First-principles data

With HSE06 hybrid DFT, we obtain for CsNaK4I6 (C2/m) (remark: doubtful: it includes the strain energy of another functional's geometry) a mixing enthalpy with respect to P-3m1 NaK2I3 and P-3m1 CsK2I3 of 13.91 meV per atom. Calculations on Pb2ZrTaO6 (R3m) with GGA-PBEsol yield an enthalpy of formation of -2.3 eV atom⁻¹. With HISS, we obtain for Cd3MoN4 (Pmn21) (remark: doubtful) a direction-averaged hole mass m_h (harmonic mean) of 1.234 m_0. With HSE06@PBE, we obtain for CaMg2Sb2 (P-3m1) (+2% isotropic strain within the (0001) plane) a computed minimum direct band gap of 1.563 eV. With r2SCAN meta-GGA, we obtain for Mg3S2Se (R3m) a computed minimum direct band gap of 3.501 eV. Calculations on CsNbOBrCl3 (P1) with PET-OMAD-S (machine-learned potential) yield a bulk modulus B of 9 GPa. With GGA-PBEsol, we obtain for EuOH (R-3m) (-1.5% isotropic strain within the (0001) plane) (remark: without LO-TO splitting) a highest phonon wavenumber at q = 0 (without LO–TO splitting) of 940 cm-1. With r2SCAN meta-GGA, we obtain for Cu2Al3GaO8 (R-3m) an average nearest-neighbor distance of 1.920 Å, a unit cell dimension a of 5.688 Å, a c lattice constant of 14.40 Å, a mean interatomic distance between aluminum and its 6 nearest neighbouring atoms of 1.911 Å and a mean interatomic distance between gallium and its 6 nearest neighbouring atoms of 1.981 Å.